Computed values

Q: What does DFT-HSE06 give for C9H12N2O5 (space group P2_1)?
A: The calculated energy band gap is 3.94 eV.

Task: estimate the DFT-HSE06 result for Li2FeI4 (space group P-42m).
Answer: calculated energy band gap 3.37 eV

Q: What does DFT-HSE06 give for Ba2MnSi2O7 (space group P42/mnm)?
A: The calculated energy band gap is 4.55 eV.

Task: estimate the DFT-HSE06 result for NaPrP2S6 (space group P2_1/c) (remark: 4f levels left out).
Answer: calculated energy band gap 3.82 eV

Task: estimate the DFT-HSE06 result for CuMnO3F (space group Imma).
Answer: calculated energy band gap 1.19 eV

Task: estimate the DFT-HSE06 result for MgZn2P2 (space group P-3m1).
Answer: calculated energy band gap 1.24 eV

Task: estimate the DFT-r2SCAN result for PdAu2Sn3 (space group R-3c).
Answer: calculated energy band gap 0.00 eV

Task: estimate the GW (G0W0@r2SCAN) result for CuCo4GaS8 (space group F-43m).
Answer: calculated energy band gap 1.16 eV

Q: What does DFT-HSE06 give for Cs3Cu3P2 (space group R-3m)?
A: The calculated energy band gap is 1.87 eV.

Q: What does r2SCAN+rVV10 give for NaBiIn2Cl6 (space group P2_1/c)?
A: The calculated energy band gap is 3.09 eV.

Q: What does DFT-HSE06 give for sarcopside-type Mg3(PO4)2?
A: The calculated energy band gap is 7.05 eV.

Task: estimate the DFT-HSE06 result for NiRh2F11 (space group Iba2).
Answer: calculated energy band gap 0.38 eV